Relaxed structures from a DFT study of the ligand transfer F* + Zn(C2H5)2 → C2H5* + ZnF(C2H5), which hands C2H5 to a top Zr atom (originally bonded to 5 F and 3 O) on fluorinated monoclinic ZrO2(-111), with 18.0 F per nm²

They can include metastable forms and reference structures, such as a clean host or a free molecule. Learned potentials proposed many of the starting structures, and made any amorphous part.

A slab (C4F48H10O48ZnZr36), relaxed in r2SCAN+rVV10 with the first 48 atoms held:
147
Lattice="11.9703 0 0 -4.9808 11.1149 0 0 0 27.5" pbc="T T F"
F 9.416 1.998 6.005
F 3.769 5.708 6.004
F -1.879 9.416 6
F 6.556 1.361 6.582
F 0.907 5.067 6.582
F 7.224 8.771 6.582
F 2.499 2.951 6.812
F 8.819 6.657 6.812
F 3.168 10.36 6.813
F -0.054 2.424 6.918
F 6.268 6.127 6.92
F 0.618 9.832 6.919
F 1.662 0.015 7.116
F 7.983 3.722 7.116
F 2.332 7.427 7.116
F 10.669 0.321 7.457
F 5.018 4.027 7.456
F -0.633 7.733 7.457
Zr 9.733 2.516 7.792
Zr 4.082 6.221 7.793
Zr -1.568 9.925 7.79
O 4.276 0.652 7.855
O -1.375 4.358 7.854
O 4.945 8.062 7.856
Zr 6.382 0.217 8.083
Zr 0.73 3.923 8.081
Zr 7.05 7.628 8.082
Zr 3.832 2.529 8.253
Zr -1.818 6.235 8.253
Zr 4.502 9.94 8.254
F 8.421 0.907 8.529
F 2.77 4.612 8.528
F -2.88 8.319 8.529
Zr 0.496 0.382 8.725
Zr 6.815 4.087 8.724
Zr 1.165 7.793 8.724
F 1.828 2.098 8.913
F 8.149 5.802 8.914
F 2.499 9.507 8.915
O 5.924 2.207 8.965
O 0.273 5.912 8.964
O 6.593 9.617 8.966
O -0.662 2.122 9.224
O 5.658 5.827 9.225
O 0.008 9.533 9.225
O 8.57 3.279 9.473
O 2.92 6.984 9.473
O -2.73 10.69 9.473
O 3.852 2.963 10.196
O -1.798 6.671 10.196
O 4.521 10.374 10.206
O 6.66 0.242 10.521
O 1.005 3.944 10.509
O 7.323 7.655 10.515
O 0.223 0.288 10.841
O 6.544 3.991 10.839
O 0.894 7.701 10.839
Zr 5.558 2.02 11.127
Zr -0.092 5.723 11.123
Zr 6.223 9.433 11.135
O 4.251 0.462 11.309
Zr -0.285 2.363 11.335
O -1.4 4.166 11.301
Zr 6.036 6.068 11.336
O 4.921 7.872 11.32
Zr 0.387 9.773 11.339
Zr 8.608 3.543 11.543
Zr 2.954 7.242 11.543
Zr -2.692 10.952 11.543
O 9.721 1.736 11.567
O 4.071 5.441 11.56
O -1.578 9.147 11.566
Zr 2.77 3.883 11.745
Zr -2.878 7.586 11.746
Zr 8.425 0.177 11.765
O 1.779 1.909 12.032
O 8.094 5.613 12.03
O 2.454 9.314 12.039
O 7.322 1.957 12.378
O 1.666 5.661 12.36
O -3.978 9.37 12.372
O 4.476 2.937 12.677
O -1.171 6.634 12.678
O 5.143 10.345 12.706
O -0.252 2.633 13.402
O 6.062 6.322 13.407
O 0.423 10.041 13.403
O 2.655 0.079 13.663
O 8.993 3.802 13.651
O 3.321 7.463 13.66
O 2.401 3.699 13.899
O -3.244 7.392 13.887
O 3.071 11.098 13.922
F 0.173 0.115 13.955
F 6.5 3.806 13.966
F 0.847 7.511 13.964
Zr 1.509 1.826 14.14
Zr 7.832 5.525 14.147
Zr 2.178 9.225 14.142
F 6.237 8.68 14.348
F 5.538 1.289 14.351
F -0.095 4.985 14.36
Zr 4.489 3.366 14.625
Zr -1.154 7.063 14.624
Zr 5.175 10.773 14.66
Zr 7.593 1.979 14.781
Zr 1.952 5.685 14.795
Zr -3.683 9.389 14.767
O 9.699 1.544 14.999
O 4.057 5.247 15.019
O -1.577 8.949 14.98
Zr -1.415 3.387 15.098
Zr 4.912 7.088 15.092
Zr -0.738 10.798 15.113
F 3.291 1.876 15.429
F -2.352 5.581 15.435
F 3.988 9.235 15.382
F 0.339 2.167 15.755
F 6.662 5.889 15.76
F 1.014 9.586 15.757
F 8.392 3.463 15.96
F 2.76 7.155 15.988
F 6.613 10.321 16.036
F -2.857 10.838 15.987
F 5.818 2.968 16.068
F 0.197 6.65 16.062
F 8.142 8.204 16.25
F 7.351 0.855 16.277
F 1.784 4.523 16.287
F 4.581 0.204 16.895
F -1.09 3.889 16.888
F 5.267 7.647 16.881
H 4.439 10.922 17.139
H 3.069 8.917 17.964
H 2.218 10.444 18.215
C 4.409 10.629 18.207
H 7.461 6.867 18.285
C 3.108 9.873 18.491
H 9.38 0.48 18.724
Zn 6.023 9.649 18.673
H -3.506 9.159 18.757
C 7.594 7.246 19.299
C 7.612 8.778 19.333
H 3.027 9.644 19.556
H 8.525 6.82 19.689
H 6.78 6.837 19.9
H 7.776 9.124 20.36

A slab (C4F48H10O48ZnZr36), relaxed in r2SCAN+rVV10 with the first 48 atoms held:
147
Lattice="11.9703 0 0 -4.9808 11.1149 0 0 0 27.5" pbc="T T F"
F 9.416 1.998 6.005
F 3.769 5.708 6.004
F -1.879 9.416 6
F 6.556 1.361 6.582
F 0.907 5.067 6.582
F 7.224 8.771 6.582
F 2.499 2.951 6.812
F 8.819 6.657 6.812
F 3.168 10.36 6.813
F -0.054 2.424 6.918
F 6.268 6.127 6.92
F 0.618 9.832 6.919
F 1.662 0.015 7.116
F 7.983 3.722 7.116
F 2.332 7.427 7.116
F 10.669 0.321 7.457
F 5.018 4.027 7.456
F -0.633 7.733 7.457
Zr 9.733 2.516 7.792
Zr 4.082 6.221 7.793
Zr -1.568 9.925 7.79
O 4.276 0.652 7.855
O -1.375 4.358 7.854
O 4.945 8.062 7.856
Zr 6.382 0.217 8.083
Zr 0.73 3.923 8.081
Zr 7.05 7.628 8.082
Zr 3.832 2.529 8.253
Zr -1.818 6.235 8.253
Zr 4.502 9.94 8.254
F 8.421 0.907 8.529
F 2.77 4.612 8.528
F -2.88 8.319 8.529
Zr 0.496 0.382 8.725
Zr 6.815 4.087 8.724
Zr 1.165 7.793 8.724
F 1.828 2.098 8.913
F 8.149 5.802 8.914
F 2.499 9.507 8.915
O 5.924 2.207 8.965
O 0.273 5.912 8.964
O 6.593 9.617 8.966
O -0.662 2.122 9.224
O 5.658 5.827 9.225
O 0.008 9.533 9.225
O 8.57 3.279 9.473
O 2.92 6.984 9.473
O -2.73 10.69 9.473
O 3.851 2.962 10.199
O -1.799 6.672 10.198
O 4.522 10.375 10.202
O 6.659 0.242 10.519
O 1.005 3.946 10.511
O 7.323 7.653 10.511
O 0.223 0.289 10.84
O 6.545 3.992 10.84
O 0.892 7.698 10.84
Zr 5.557 2.019 11.126
Zr -0.094 5.726 11.126
Zr 6.227 9.429 11.129
O 4.254 0.461 11.314
Zr -0.283 2.362 11.334
O -1.4 4.167 11.304
Zr 6.034 6.068 11.336
O 4.921 7.871 11.313
Zr 0.387 9.771 11.339
Zr 8.608 3.543 11.541
Zr 2.956 7.244 11.545
Zr -2.694 10.95 11.545
O 9.721 1.737 11.566
O 4.069 5.44 11.561
O -1.579 9.146 11.564
Zr 2.768 3.883 11.75
Zr -2.881 7.59 11.749
Zr 8.423 0.173 11.756
O 1.781 1.906 12.035
O 8.095 5.618 12.029
O 2.449 9.312 12.036
O 7.324 1.957 12.377
O 1.668 5.661 12.368
O -3.981 9.369 12.365
O 4.479 2.939 12.681
O -1.176 6.639 12.684
O 5.145 10.337 12.694
O -0.243 2.638 13.399
O 6.058 6.317 13.406
O 0.413 10.018 13.408
O 2.667 0.083 13.659
O 8.989 3.809 13.651
O 3.333 7.483 13.66
O 2.403 3.693 13.904
O -3.252 7.401 13.903
O 3.061 11.087 13.904
F 0.177 0.106 13.964
F 6.504 3.803 13.972
F 0.847 7.501 13.975
Zr 1.514 1.816 14.147
Zr 7.827 5.532 14.141
Zr 2.178 9.218 14.15
F 5.545 1.272 14.341
F -0.099 4.986 14.354
F 6.226 8.674 14.355
Zr 4.496 3.365 14.626
Zr -1.16 7.068 14.63
Zr 5.167 10.769 14.639
Zr 7.594 1.963 14.766
Zr 1.945 5.676 14.802
Zr -3.706 9.383 14.812
O 9.7 1.549 14.918
O 4.05 5.241 15.029
O -1.599 8.949 15.02
Zr -1.412 3.385 15.075
Zr 4.906 7.085 15.109
Zr -0.742 10.791 15.104
F 3.299 1.878 15.43
F -2.354 5.576 15.431
F 3.972 9.274 15.43
F 0.327 2.163 15.749
F 6.668 5.885 15.759
F 1.013 9.585 15.762
F 8.414 3.425 15.971
F 2.74 7.163 15.976
F 6.546 10.325 16.049
F -2.895 10.871 15.977
F 5.838 2.928 16.057
F 0.18 6.641 16.07
F 7.424 0.821 16.271
F 1.765 4.515 16.291
F 8.114 8.215 16.298
F 4.574 0.205 16.884
F -1.079 3.897 16.876
F 5.235 7.605 16.892
H 9.822 0.911 17.31
H 6.391 4.309 18.092
H 8.749 5.29 18.239
C 9.868 1.12 18.389
H 0.004 1.706 18.425
Zn 9.102 2.882 18.689
H 6.741 11.095 18.675
H 9.224 0.362 18.847
C 11.31 0.972 18.886
C 8.346 4.631 19.019
C 6.815 4.7 19.019
H 6.452 5.727 19.13
H 6.385 4.114 19.835
H 11.372 1.122 19.966
H 8.737 5.025 19.963

A slab (C4F48H10O48ZnZr36), relaxed in r2SCAN+rVV10 with the first 48 atoms held:
147
Lattice="11.9703 0 0 -4.9808 11.1149 0 0 0 27.5" pbc="T T F"
F 9.416 1.998 6.005
F 3.769 5.708 6.004
F -1.879 9.416 6
F 6.556 1.361 6.582
F 0.907 5.067 6.582
F 7.224 8.771 6.582
F 2.499 2.951 6.812
F 8.819 6.657 6.812
F 3.168 10.36 6.813
F -0.054 2.424 6.918
F 6.268 6.127 6.92
F 0.618 9.832 6.919
F 1.662 0.015 7.116
F 7.983 3.722 7.116
F 2.332 7.427 7.116
F 10.669 0.321 7.457
F 5.018 4.027 7.456
F -0.633 7.733 7.457
Zr 9.733 2.516 7.792
Zr 4.082 6.221 7.793
Zr -1.568 9.925 7.79
O 4.276 0.652 7.855
O -1.375 4.358 7.854
O 4.945 8.062 7.856
Zr 6.382 0.217 8.083
Zr 0.73 3.923 8.081
Zr 7.05 7.628 8.082
Zr 3.832 2.529 8.253
Zr -1.818 6.235 8.253
Zr 4.502 9.94 8.254
F 8.421 0.907 8.529
F 2.77 4.612 8.528
F -2.88 8.319 8.529
Zr 0.496 0.382 8.725
Zr 6.815 4.087 8.724
Zr 1.165 7.793 8.724
F 1.828 2.098 8.913
F 8.149 5.802 8.914
F 2.499 9.507 8.915
O 5.924 2.207 8.965
O 0.273 5.912 8.964
O 6.593 9.617 8.966
O -0.662 2.122 9.224
O 5.658 5.827 9.225
O 0.008 9.533 9.225
O 8.57 3.279 9.473
O 2.92 6.984 9.473
O -2.73 10.69 9.473
O 3.851 2.963 10.196
O -1.799 6.672 10.197
O 4.522 10.375 10.205
O 6.661 0.242 10.52
O 1.003 3.945 10.508
O 7.324 7.653 10.515
O 0.223 0.289 10.84
O 6.545 3.991 10.839
O 0.894 7.7 10.839
Zr 5.557 2.019 11.126
Zr -0.094 5.725 11.124
Zr 6.226 9.431 11.134
O 4.253 0.462 11.31
Zr -0.284 2.362 11.334
O -1.401 4.166 11.306
Zr 6.035 6.067 11.336
O 4.922 7.872 11.317
Zr 0.388 9.773 11.339
Zr 8.608 3.541 11.54
Zr 2.955 7.243 11.544
Zr -2.693 10.951 11.544
O 9.721 1.736 11.567
O 4.069 5.441 11.558
O -1.577 9.147 11.565
Zr 2.768 3.884 11.745
Zr -2.88 7.59 11.748
Zr 8.425 0.173 11.763
O 1.778 1.909 12.032
O 8.098 5.613 12.031
O 2.454 9.315 12.038
O 7.324 1.955 12.377
O 1.666 5.662 12.361
O -3.978 9.37 12.367
O 4.477 2.941 12.674
O -1.175 6.637 12.681
O 5.145 10.341 12.706
O -0.252 2.632 13.402
O 6.06 6.316 13.405
O 0.423 10.032 13.405
O 2.668 0.087 13.658
O 8.988 3.792 13.655
O 3.325 7.472 13.657
O 2.399 3.697 13.897
O -3.249 7.397 13.897
O 3.07 11.095 13.922
F 0.18 0.112 13.955
F 6.504 3.804 13.964
F 0.844 7.508 13.969
Zr 1.516 1.82 14.142
Zr 7.829 5.528 14.142
Zr 2.182 9.219 14.147
F 5.539 1.288 14.339
F -0.097 4.987 14.35
F 6.237 8.671 14.354
Zr 4.49 3.369 14.62
Zr -1.159 7.066 14.627
Zr 5.18 10.767 14.659
Zr 7.595 1.974 14.766
Zr 1.946 5.683 14.797
Zr -3.693 9.383 14.802
O 9.703 1.538 14.993
O 4.049 5.246 15.022
O -1.583 8.95 14.999
Zr -1.41 3.381 15.079
Zr 4.908 7.085 15.104
Zr -0.736 10.798 15.105
F 3.295 1.883 15.429
F -2.355 5.574 15.426
F 3.988 9.244 15.402
F 0.339 2.168 15.752
F 6.668 5.883 15.758
F 1.022 9.589 15.761
F 8.41 3.435 15.975
F 2.74 7.166 15.976
F 6.602 10.317 16.035
F -2.868 10.86 15.979
F 5.823 2.96 16.056
F 0.186 6.644 16.065
F 7.342 0.863 16.277
F 1.776 4.522 16.287
F 8.144 8.205 16.287
F 4.578 0.208 16.886
F -1.058 3.927 16.866
F 5.24 7.6 16.891
H 4.275 11.092 17.119
H 11.208 1.307 18.042
H 6.478 4.034 18.141
H 8.764 5.168 18.229
H 5.236 10.098 18.221
C 4.609 10.991 18.163
C 10.303 1.14 18.638
H 3.688 10.793 18.714
Zn 9.32 2.815 18.763
C 8.418 4.504 19.031
C 6.886 4.471 19.054
H 6.458 5.474 19.15
H 10.672 0.963 19.657
H 6.507 3.876 19.888
H 8.793 4.95 19.959

A slab (C2F47H5O48Zr36), relaxed in r2SCAN+rVV10 with the first 48 atoms held:
138
Lattice="11.9703 0 0 -4.9808 11.1149 0 0 0 27.5" pbc="T T F"
F 9.416 1.998 6.005
F 3.769 5.708 6.004
F -1.879 9.416 6
F 6.556 1.361 6.582
F 0.907 5.067 6.582
F 7.224 8.771 6.582
F 2.499 2.951 6.812
F 8.819 6.657 6.812
F 3.168 10.36 6.813
F -0.054 2.424 6.918
F 6.268 6.127 6.92
F 0.618 9.832 6.919
F 1.662 0.015 7.116
F 7.983 3.722 7.116
F 2.332 7.427 7.116
F 10.669 0.321 7.457
F 5.018 4.027 7.456
F -0.633 7.733 7.457
Zr 9.733 2.516 7.792
Zr 4.082 6.221 7.793
Zr -1.568 9.925 7.79
O 4.276 0.652 7.855
O -1.375 4.358 7.854
O 4.945 8.062 7.856
Zr 6.382 0.217 8.083
Zr 0.73 3.923 8.081
Zr 7.05 7.628 8.082
Zr 3.832 2.529 8.253
Zr -1.818 6.235 8.253
Zr 4.502 9.94 8.254
F 8.421 0.907 8.529
F 2.77 4.612 8.528
F -2.88 8.319 8.529
Zr 0.496 0.382 8.725
Zr 6.815 4.087 8.724
Zr 1.165 7.793 8.724
F 1.828 2.098 8.913
F 8.149 5.802 8.914
F 2.499 9.507 8.915
O 5.924 2.207 8.965
O 0.273 5.912 8.964
O 6.593 9.617 8.966
O -0.662 2.122 9.224
O 5.658 5.827 9.225
O 0.008 9.533 9.225
O 8.57 3.279 9.473
O 2.92 6.984 9.473
O -2.73 10.69 9.473
O 3.853 2.968 10.197
O -1.8 6.668 10.201
O 4.521 10.374 10.2
O 6.657 0.241 10.514
O 1.004 3.948 10.514
O 7.326 7.653 10.514
O 0.225 0.286 10.843
O 6.544 3.995 10.841
O 0.893 7.698 10.839
Zr 5.556 2.02 11.126
Zr -0.094 5.724 11.126
Zr 6.227 9.431 11.129
O 4.253 0.458 11.309
Zr -0.282 2.36 11.342
O -1.398 4.167 11.323
Zr 6.037 6.068 11.338
O 4.921 7.872 11.312
Zr 0.386 9.771 11.337
Zr 8.606 3.544 11.547
Zr 2.957 7.246 11.541
Zr -2.692 10.948 11.543
O 9.717 1.738 11.565
O 4.071 5.442 11.569
O -1.579 9.142 11.567
Zr 8.421 0.178 11.75
Zr 2.77 3.88 11.747
Zr -2.882 7.584 11.754
O 1.795 1.905 12.024
O 8.098 5.619 12.036
O 2.448 9.316 12.036
O 7.315 1.958 12.372
O 1.668 5.665 12.372
O -3.981 9.363 12.376
O 4.47 2.928 12.68
O -1.17 6.636 12.686
O 5.149 10.345 12.686
O -0.234 2.598 13.396
O 6.068 6.335 13.408
O 0.412 10.024 13.407
O 2.663 0.073 13.659
O 8.941 3.788 13.657
O 3.329 7.487 13.658
O 2.401 3.698 13.904
O -3.244 7.392 13.918
O 3.064 11.102 13.9
F 0.18 0.095 13.989
F 6.471 3.816 13.967
F 0.846 7.509 13.983
Zr 1.508 1.819 14.138
Zr 2.179 9.231 14.147
Zr 7.821 5.52 14.153
F 5.551 1.28 14.357
F -0.085 4.975 14.381
F 6.227 8.696 14.372
Zr 4.481 3.369 14.627
Zr -1.157 7.076 14.628
Zr 5.156 10.792 14.631
Zr 7.593 1.993 14.767
Zr 1.961 5.691 14.774
Zr -3.701 9.389 14.795
O 9.692 1.563 14.98
O 4.056 5.258 15.006
O -1.599 8.956 15.023
Zr -1.427 3.404 15.117
Zr 4.907 7.101 15.105
Zr -0.745 10.801 15.102
F 3.298 1.869 15.427
F -2.326 5.562 15.438
F 3.971 9.286 15.426
F 0.381 2.242 15.764
F 6.663 5.902 15.768
F 1.018 9.606 15.761
F 8.338 3.493 15.956
F 2.733 7.179 15.967
F -2.92 10.876 15.974
F 5.803 2.95 16.072
F 0.158 6.649 16.086
F 6.473 10.375 16.086
F 7.44 0.852 16.28
F 1.813 4.561 16.3
F 8.091 8.249 16.302
F 4.546 0.187 16.896
F 5.21 7.596 16.902
C -1.223 3.695 17.304
H -0.2 4.041 17.487
H -1.913 4.485 17.617
H 11.135 1.596 17.798
H 9.435 2.069 17.945
C 10.464 2.408 18.086
H 10.602 2.563 19.16

A slab (C4F48H10O48ZnZr36), relaxed in r2SCAN+rVV10 with the first 48 atoms held:
147
Lattice="11.9703 0 0 -4.9808 11.1149 0 0 0 27.5" pbc="T T F"
F 9.416 1.998 6.005
F 3.769 5.708 6.004
F -1.879 9.416 6
F 6.556 1.361 6.582
F 0.907 5.067 6.582
F 7.224 8.771 6.582
F 2.499 2.951 6.812
F 8.819 6.657 6.812
F 3.168 10.36 6.813
F -0.054 2.424 6.918
F 6.268 6.127 6.92
F 0.618 9.832 6.919
F 1.662 0.015 7.116
F 7.983 3.722 7.116
F 2.332 7.427 7.116
F 10.669 0.321 7.457
F 5.018 4.027 7.456
F -0.633 7.733 7.457
Zr 9.733 2.516 7.792
Zr 4.082 6.221 7.793
Zr -1.568 9.925 7.79
O 4.276 0.652 7.855
O -1.375 4.358 7.854
O 4.945 8.062 7.856
Zr 6.382 0.217 8.083
Zr 0.73 3.923 8.081
Zr 7.05 7.628 8.082
Zr 3.832 2.529 8.253
Zr -1.818 6.235 8.253
Zr 4.502 9.94 8.254
F 8.421 0.907 8.529
F 2.77 4.612 8.528
F -2.88 8.319 8.529
Zr 0.496 0.382 8.725
Zr 6.815 4.087 8.724
Zr 1.165 7.793 8.724
F 1.828 2.098 8.913
F 8.149 5.802 8.914
F 2.499 9.507 8.915
O 5.924 2.207 8.965
O 0.273 5.912 8.964
O 6.593 9.617 8.966
O -0.662 2.122 9.224
O 5.658 5.827 9.225
O 0.008 9.533 9.225
O 8.57 3.279 9.473
O 2.92 6.984 9.473
O -2.73 10.69 9.473
O 3.852 2.964 10.197
O -1.799 6.671 10.197
O 4.521 10.374 10.205
O 6.66 0.242 10.52
O 1.005 3.944 10.508
O 7.323 7.655 10.515
O 0.223 0.288 10.841
O 6.544 3.992 10.839
O 0.894 7.7 10.839
Zr 5.558 2.02 11.127
Zr -0.092 5.723 11.123
Zr 6.223 9.433 11.135
O 4.251 0.463 11.309
Zr -0.285 2.362 11.336
O -1.4 4.166 11.302
Zr 6.036 6.068 11.336
O 4.921 7.872 11.318
Zr 0.387 9.773 11.339
Zr 8.608 3.542 11.542
Zr 2.955 7.242 11.543
Zr -2.692 10.952 11.543
O 9.721 1.736 11.567
O 4.071 5.441 11.561
O -1.578 9.147 11.566
Zr 2.77 3.883 11.746
Zr -2.878 7.586 11.746
Zr 8.424 0.176 11.764
O 1.779 1.909 12.032
O 8.094 5.613 12.031
O 2.454 9.314 12.038
O 7.322 1.957 12.377
O 1.667 5.661 12.361
O -3.977 9.37 12.371
O 4.476 2.938 12.677
O -1.171 6.634 12.678
O 5.143 10.345 12.705
O -0.252 2.632 13.403
O 6.062 6.322 13.406
O 0.423 10.04 13.403
O 2.658 0.081 13.662
O 8.993 3.8 13.651
O 3.324 7.466 13.658
O 2.401 3.699 13.899
O -3.244 7.392 13.888
O 3.07 11.098 13.92
F 0.173 0.116 13.956
F 6.5 3.807 13.965
F 0.847 7.511 13.963
Zr 1.509 1.825 14.141
Zr 7.833 5.524 14.147
Zr 2.179 9.225 14.143
F 5.538 1.29 14.349
F 6.237 8.679 14.347
F -0.096 4.984 14.36
Zr 4.489 3.366 14.625
Zr -1.154 7.064 14.623
Zr 5.175 10.773 14.66
Zr 7.593 1.979 14.779
Zr 1.95 5.685 14.796
Zr -3.684 9.389 14.769
O 9.699 1.543 14.999
O 4.055 5.247 15.02
O -1.578 8.949 14.984
Zr -1.415 3.387 15.098
Zr 4.912 7.087 15.089
Zr -0.737 10.798 15.111
F 3.292 1.877 15.429
F -2.351 5.58 15.434
F 3.989 9.238 15.385
F 0.338 2.165 15.756
F 6.662 5.888 15.759
F 1.015 9.586 15.757
F 8.39 3.463 15.959
F 2.757 7.158 15.984
F 6.614 10.318 16.035
F -2.859 10.841 15.986
F 5.818 2.967 16.067
F 0.197 6.649 16.061
F 7.354 0.855 16.275
F 1.781 4.523 16.287
F 8.142 8.203 16.251
F 4.581 0.204 16.893
F -1.094 3.884 16.89
F 5.264 7.646 16.879
H 4.453 10.944 17.152
H 3.074 8.94 17.961
H 2.234 10.469 18.236
C 4.425 10.641 18.217
H 7.407 6.848 18.271
C 3.122 9.889 18.499
H 9.404 0.487 18.745
Zn 6.033 9.647 18.677
H -3.504 9.112 18.761
C 7.554 7.215 19.288
C 7.607 8.746 19.335
H 3.046 9.646 19.562
H 8.476 6.765 19.67
H 6.733 6.819 19.89
H 7.778 9.081 20.364

A slab (C4F48H10O48ZnZr36), relaxed in r2SCAN+rVV10 with the first 48 atoms held:
147
Lattice="11.9703 0 0 -4.9808 11.1149 0 0 0 27.5" pbc="T T F"
F 9.416 1.998 6.005
F 3.769 5.708 6.004
F -1.879 9.416 6
F 6.556 1.361 6.582
F 0.907 5.067 6.582
F 7.224 8.771 6.582
F 2.499 2.951 6.812
F 8.819 6.657 6.812
F 3.168 10.36 6.813
F -0.054 2.424 6.918
F 6.268 6.127 6.92
F 0.618 9.832 6.919
F 1.662 0.015 7.116
F 7.983 3.722 7.116
F 2.332 7.427 7.116
F 10.669 0.321 7.457
F 5.018 4.027 7.456
F -0.633 7.733 7.457
Zr 9.733 2.516 7.792
Zr 4.082 6.221 7.793
Zr -1.568 9.925 7.79
O 4.276 0.652 7.855
O -1.375 4.358 7.854
O 4.945 8.062 7.856
Zr 6.382 0.217 8.083
Zr 0.73 3.923 8.081
Zr 7.05 7.628 8.082
Zr 3.832 2.529 8.253
Zr -1.818 6.235 8.253
Zr 4.502 9.94 8.254
F 8.421 0.907 8.529
F 2.77 4.612 8.528
F -2.88 8.319 8.529
Zr 0.496 0.382 8.725
Zr 6.815 4.087 8.724
Zr 1.165 7.793 8.724
F 1.828 2.098 8.913
F 8.149 5.802 8.914
F 2.499 9.507 8.915
O 5.924 2.207 8.965
O 0.273 5.912 8.964
O 6.593 9.617 8.966
O -0.662 2.122 9.224
O 5.658 5.827 9.225
O 0.008 9.533 9.225
O 8.57 3.279 9.473
O 2.92 6.984 9.473
O -2.73 10.69 9.473
O 3.852 2.964 10.201
O -1.799 6.668 10.2
O 4.522 10.377 10.199
O 6.655 0.244 10.512
O 1.009 3.947 10.518
O 7.325 7.651 10.513
O 0.223 0.287 10.84
O 6.543 3.994 10.84
O 0.894 7.696 10.84
Zr 5.558 2.02 11.128
Zr -0.093 5.725 11.127
Zr 6.226 9.43 11.127
O 4.251 0.462 11.312
Zr -0.282 2.362 11.339
O -1.397 4.166 11.312
Zr 6.037 6.067 11.336
O 4.919 7.872 11.306
Zr 0.384 9.773 11.333
Zr 8.607 3.541 11.545
Zr 2.958 7.246 11.541
Zr -2.695 10.949 11.544
O 9.722 1.737 11.564
O 4.071 5.441 11.565
O -1.582 9.145 11.559
Zr 8.421 0.181 11.748
Zr 2.772 3.878 11.756
Zr -2.881 7.587 11.751
O 1.778 1.903 12.035
O 8.101 5.611 12.034
O 2.446 9.322 12.026
O 7.321 1.96 12.367
O 1.673 5.661 12.376
O -3.982 9.367 12.37
O 4.474 2.927 12.694
O -1.17 6.643 12.683
O 5.145 10.344 12.685
O -0.256 2.613 13.408
O 6.08 6.348 13.399
O 0.406 10.02 13.4
O 2.662 0.073 13.659
O 8.989 3.791 13.659
O 3.33 7.508 13.656
O 2.391 3.677 13.905
O -3.246 7.399 13.904
O 3.069 11.104 13.901
F 0.176 0.091 13.978
F 6.497 3.814 13.958
F 0.854 7.507 13.974
Zr 7.834 5.524 14.146
Zr 2.177 9.238 14.134
Zr 1.508 1.81 14.151
F 5.556 1.259 14.344
F -0.101 4.982 14.352
F 6.223 8.69 14.359
Zr 4.5 3.359 14.638
Zr -1.152 7.069 14.63
Zr 5.159 10.773 14.633
Zr 7.594 1.972 14.808
Zr 1.95 5.671 14.769
Zr -3.703 9.382 14.797
O 4.055 5.256 14.898
O 9.703 1.539 15.017
O -1.602 8.948 15.025
Zr -1.412 3.382 15.105
Zr 4.908 7.092 15.082
Zr -0.746 10.792 15.102
F 3.305 1.863 15.429
F -2.352 5.584 15.432
F 3.971 9.269 15.419
F 1.007 9.583 15.749
F 0.341 2.172 15.762
F 6.646 5.866 15.75
F 5.893 2.899 16.035
F 8.411 3.457 15.979
F 2.779 7.115 15.989
F -2.912 10.869 15.974
F 0.191 6.648 16.067
F 6.494 10.347 16.075
F 7.448 0.796 16.29
F 1.787 4.526 16.273
F 8.085 8.224 16.29
F 4.567 0.192 16.887
F -1.066 3.917 16.882
F 5.234 7.58 16.893
H 4.271 4.598 17.219
H 2.484 9.234 17.737
C 4.301 4.691 18.313
H 4.125 9.538 18.299
H 6.444 5.106 18.418
H 6.055 3.394 18.567
C 3.1 9.355 18.629
H 3.594 3.941 18.685
C 5.716 4.401 18.827
Zn 3.651 6.455 18.813
H 2.75 10.263 19.131
C 3.01 8.127 19.54
H 5.765 4.485 19.915
H 1.973 7.977 19.86
H 3.575 8.308 20.463
